crystal  symmetry  theory  elastic constant C13 [GPa]  elastic constant C33 [GPa]  elastic constant C44 [GPa]  Poisson's ratio (Hill average)
Bi<sub>2</sub>Sn<sub>2</sub>STe<sub>4</sub>  R3m, rhombohedral  rVV10  21.75  39.79  8.15  0.339